Computed values

crystal & case & functional & remark & result \\
\hline
6-atom nickel nucleus on the surface of monolayer MoS$_{2}$ & lowest form found, unreacted with the surface & HSE06+D3(BJ)//r2SCAN+rVV10 & the same calculation in r2SCAN+rVV10 missed its lab check & binding energy per atom against free atoms (positive if bound) 2.54 eV; energy to split into adsorbed clusters of 4 and 2 atoms 0.37 eV \\
a 2-atom Ni cluster on α-cristobalite SiO2(101) with 4.9 F per nm² & lowest form found, unreacted with the surface & rev-vdW-DF2 & the same calculation in r2SCAN+rVV10 missed its lab check; rests on an intact structure that is metastable against reacting with the surface; the program warned about an electronic state; the flat form isn't level & binding energy per atom against free atoms (positive if bound) 1.57 eV \\
W(110)-supported Pt3 cluster & lowest form found, unreacted with the surface & PBEsol & the same calculation in r2SCAN+rVV10 missed its lab check; the program warned about an electronic state & binding energy per atom against free atoms (positive if bound) 7.22 eV \\
a 6-atom Co cluster on bare monoclinic HfO2(-111) & lowest form found, unreacted with the surface & HSE06+D3(BJ)//r2SCAN+rVV10 & the same calculation in r2SCAN+rVV10 missed its lab check; the program warned about an electronic state; the flat form isn't level & binding energy per atom against free atoms (positive if bound) 2.50 eV; energy to split into adsorbed clusters of 4 and 2 atoms 1.45 eV \\
3-atom nickel nucleus on the surface of monolayer WS$_{2}$ & lowest form found, unreacted with the surface & rev-vdW-DF2 & the same calculation in r2SCAN+rVV10 missed its lab check; the program warned about an electronic state & binding energy per atom against free atoms (positive if bound) 3.27 eV \\
Nb_4 on monolayer h-BN & lowest form found, unreacted with the surface & PBEsol & the same calculation in r2SCAN+rVV10 missed its lab check; the program warned about an electronic state & binding energy per atom against free atoms (positive if bound) 4.58 eV \\
Pt 2-mer on clean Ge(100) reconstructed p(2×2) with buckled dimers & lowest form found, including any reaction with the surface & rev-vdW-DF2 & the same calculation in r2SCAN+rVV10 missed its lab check; may include a change of the surface itself; it reacts with the surface, and a lower structure may well be missing; the program warned about an electronic state & binding energy per atom against free atoms (positive if bound) 5.81 eV \\
Ni2 cluster adsorbed on Si(111) with 1 ML H (H to top Si atom ratio of 1:1) & lowest form found, including any reaction with the surface & HSE06+D3(BJ)//r2SCAN+rVV10 & the same calculation in r2SCAN+rVV10 missed its lab check; it reacts with the surface, and a lower structure may well be missing & binding energy per atom against free atoms (positive if bound) 2.82 eV \\
Pt 3-atom cluster supported on TiN(111) with a complete NH layer occupying the next layer of N sites & lowest form found, unreacted with the surface & PBEsol & the same calculation in r2SCAN+rVV10 missed its lab check; rests on an intact structure that is metastable against reacting with the surface; the program warned about an electronic state; an idealized termination & binding energy per atom against free atoms (positive if bound) 3.79 eV \\
a 4-atom Ru cluster on β-Si3N4(10-10) with 4.5 NH2 and 4.5 NH per nm² & lowest form found, unreacted with the surface & HSE06+D3(BJ)//r2SCAN+rVV10 & the same calculation in r2SCAN+rVV10 missed its lab check; may include a change of the surface itself & binding energy per atom against free atoms (positive if bound) 3.05 eV; energy to split into adsorbed clusters of 2 and 2 atoms 3.03 eV \\
a 2-atom Pt cluster on graphene & lowest form found, unreacted with the surface & rev-vdW-DF2 & the same calculation in r2SCAN+rVV10 missed its lab check; the program warned about an electronic state & binding energy per atom against free atoms (positive if bound) 2.52 eV \\
adsorbed indium cluster of 4 atoms on clean AlN(10-10) & lowest form found, unreacted with the surface & HSE06+D3(BJ)//r2SCAN+rVV10 & the same calculation in r2SCAN+rVV10 missed its lab check & binding energy per atom against free atoms (positive if bound) 2.61 eV; energy to split into adsorbed clusters of 2 and 2 atoms 1.13 eV \\
6-atom Sn cluster on the bare α-Al$_{2}$O$_{3}$(0001) surface & lowest form found, unreacted with the surface & PBEsol & the same calculation in r2SCAN+rVV10 missed its lab check; the program warned about an electronic state & binding energy per atom against free atoms (positive if bound) 3.25 eV \\
a 6-atom Ni cluster on bare MgO(100) & lowest form found, unreacted with the surface & HSE06+D3(BJ)//r2SCAN+rVV10 & the same calculation in r2SCAN+rVV10 missed its lab check & binding energy per atom against free atoms (positive if bound) 2.44 eV; energy to split into adsorbed clusters of 4 and 2 atoms 1.81 eV \\
2-atom niobium nucleus on the surface of monolayer WSe$_{2}$ & lowest form found, unreacted with the surface & rev-vdW-DF2 & the same calculation in r2SCAN+rVV10 missed its lab check; the program warned about an electronic state & binding energy per atom against free atoms (positive if bound) 3.37 eV \\
a 2-atom Co cluster on monolayer 1T-PtSe2 & lowest form found, unreacted with the surface & HSE06+D3(BJ)//r2SCAN+rVV10 & the same calculation in r2SCAN+rVV10 missed its lab check; rests on an intact structure that is metastable against reacting with the surface & binding energy per atom against free atoms (positive if bound) 1.79 eV \\